Formula	System	Method	Remark	Result
Cu at the coincidence interface of Ir(111) with N-terminated TiN(111)	one solute atom per 1.02 nm², matched at 16:13 surface cells, rotated by 13.9°, TiN strained by 0.8% and 0.8%	RPBE	the same calculation in r2SCAN missed its lab check; an idealized interface, with no sites tried inside the TiN	Rice-Wang change in the work of separation per solute atom (negative if embrittling) (solute on the Ir fracture surface) -1.13 eV
Zn-decorated bcc Mo Σ3(110) twist GB	one solute per 0.84 nm² of boundary area	DFT-PBEsol	only its sign in r2SCAN was checked against measurements	Rice-Wang change in the work of separation per solute atom (negative if embrittling) (solute at its most stable site on either fracture surface) -0.90 eV
W impurity at the Sigma 11 (113) symmetric tilt boundary about [1-10] in fcc Rh	one solute per 0.84 nm² of boundary area	DFT-PBEsol	only its sign in r2SCAN was checked against measurements	Rice-Wang change in the work of separation per solute atom (negative if embrittling) (solute at its most stable site on either fracture surface) -0.07 eV
Co_Al at the Σ3 (111)[1-10] STGB in CsCl-type RuAl	one solute per 0.62 nm² of boundary area	RPBE	not checked against measurements; the fracture surfaces are metastable	Rice-Wang change in the work of separation per solute atom (negative if embrittling) (solute at its most stable site on either fracture surface) -0.11 eV
Ti solute at the Σ13 (320)/[001] symmetrical tilt grain boundary of fcc Cu	one solute per 0.69 nm² of boundary area	DFT-PBEsol	only its sign in r2SCAN was checked against measurements	Rice-Wang change in the work of separation per solute atom (negative if embrittling) (solute at its most stable site on either fracture surface) 0.30 eV
interstitial O at the metastable form of the coincidence interface of Al-terminated θ-CuAl2(001) with N-terminated WC-type TaN(0001)	one solute atom per 1.08 nm², with TaN strained 0.1% and -3.7% to fit a 3:15 surface-cell match at 15° rotation	DFT-PBEsol	the same calculation in r2SCAN missed its lab check; an idealized interface, with no sites tried inside the TaN; the clean interface may be only metastable; a lower structure may exist; the fracture surfaces are metastable; the conductor would break within itself first	Rice-Wang change in the work of separation per solute atom (negative if embrittling) (solute on the CuAl2 fracture surface) 0.12 eV
interstitial F atom at the (211) twin interface of MoSi2 (C11b)	one solute per 0.85 nm² of boundary area	DFT-PBEsol	not checked against measurements	Rice-Wang change in the work of separation per solute atom (negative if embrittling) (solute left where the cleavage finds it) -3.60 eV
Ga segregated at the Σ5 (310)[001] symmetric tilt grain boundary in fcc Ag	one solute per 1.07 nm² of boundary area	DFT-r2SCAN	only its sign was checked against measurements	Rice-Wang change in the work of separation per solute atom (negative if embrittling) (solute at its most stable site on either fracture surface) 0.00 eV; change in the work of separation per area (solute at its most stable site on either fracture surface) 0.00 J/m²
interstitial N at the coincidence interface of Si-terminated CoSi2(111) with N-terminated WC-type TaN(0001)	one solute atom per 0.86 nm², with TaN strained -2.2% and -2.2% to fit a 7:12 surface-cell match at 10.9° rotation	DFT-PBEsol	the same calculation in r2SCAN missed its lab check; an idealized interface, with no sites tried inside the TaN; a lower structure may exist; the clean interface may be only metastable; the conductor would break within itself first; the fracture surfaces are metastable	Rice-Wang change in the work of separation per solute atom (negative if embrittling) (solute on the TaN fracture surface) 1.39 eV
Cl substituting for Cu at the coincidence interface of Al-terminated θ-CuAl2(001) with O-terminated α-quartz SiO2(0001)	one solute atom per 1.08 nm², with SiO2 strained 3.5% and -0.4% to fit a 3:5 surface-cell match at 15° rotation	DFT-PBEsol	the same calculation in r2SCAN missed its lab check; an idealized interface, with no sites tried inside the SiO2; the partner has distorted; a lower structure may exist; the conductor would break within itself first; the fracture surfaces are metastable; the bare oxygen-rich face may have a lower form	Rice-Wang change in the work of separation per solute atom (negative if embrittling) (solute on the CuAl2 fracture surface) 0.01 eV
Bi impurity at the Σ9 (221)[1-10] symmetric tilt grain boundary in face-centered cubic Au	one solute per 0.77 nm² of boundary area	RPBE	only its sign in r2SCAN was checked against measurements	Rice-Wang change in the work of separation per solute atom (negative if embrittling) (solute left where the cleavage finds it) -0.37 eV
O at the coincidence interface of Rh(111) with bcc Ta(110)	one solute atom per 0.75 nm², matched at 6:5 surface cells, rotated by 19.5°, Ta strained by -0.4% and -2.4%	DFT-PBEsol	the same calculation in r2SCAN missed its lab check; an idealized interface, with no sites tried inside the Ta; the conductor would break within itself first	Rice-Wang change in the work of separation per solute atom (negative if embrittling) (solute on the Ta fracture surface) -1.49 eV